Computed values

hexagonal MoN (molybdenum nitride) (P6_3/mmc, No. 194), shear strain of +4.5% between the [0001] and [11-20] directions by GGA-PBEsol => mean density of states in a window of roughly ±0.2 eV centred on E_F 0.395 states/eV per atom, ΔE vs. the undeformed cell 14.74 meV/atom, shear stress component 10.65 GPa
hexagonal ordered In0.5Ga0.5Se0.5Te0.5 (P-6m2, No. 187) by MACE-MPA-0+D3(BJ) (machine-learned potential) => ΔH_f -0.4 eV per atom
cubic SrHfPb2O6 (strontium hafnium lead oxide) (F-43m, No. 216) by DD-RSH-CAM => calculated energy band gap 5.1 eV
Cd3HgTe4 (Fmm2) by GGA-PBEsol (remark: doubtful: it relaxed to a cell whose proportions differ from the given one's by over 8%) => calculated E_g^dir 0.263 eV; vs experimental value: Cd0.75Hg0.25Te (alloy, F-43m): optical gap = 1.03 eV (film, electrodeposited, annealed at 300 C, optical absorption)
rhombohedral BaCuF6 (barium copper fluoride) (R-3m, No. 166) by MS-PBEl => mean density of states in a window of roughly ±0.2 eV centred on E_F 0.468 states/eV per atom, near-E_F spin polarization 99.98 %, max. atomic spin moment m_s 0.605 μB
Sr3PbCu2O6 (P1), C2 order by SevenNet-l3i5 (machine-learned potential) => V/N 15 Å³/atom
tetragonal Sc5Ag4Tl intermetallic (P4/mmm, No. 123) by GGA-PBEsol => ΔH_f -0.3 eV per atom
Cd2Ge3O8 (C2/m), +2.4% uniaxial strain along [100] by TASK => effective mass of electrons 0.30 m0
tetragonal La2IrO5 (lanthanum iridium oxide) (I4/m, No. 87), external pressure of 7.5 GPa by r²SCAN => a 9.007 angstrom, c-axis lattice parameter 5.551 angstrom, theoretical density 8.112 g/cc, average nearest-neighbor distance 2.082 angstrom, smallest first-neighbour distance of iridium 1.919 angstrom, longest Ir–X distance (X = first-shell neighbor) 1.919 angstrom
Ir3B2 (Imma), -1.5% uniaxial strain along [001] by LDA => mean density of states in a window of roughly ±0.2 eV centred on E_F 0.363 states/eV per atom
Mn2IrCo2PdGa2 (P4mm) by r²SCAN => V/N 13 Å³/atom
triclinic C12H24N2S2 (P-1, No. 2), external pressure of 3 GPa by GW (G0W0 from r2SCAN) => calculated E_g^dir 4.198 eV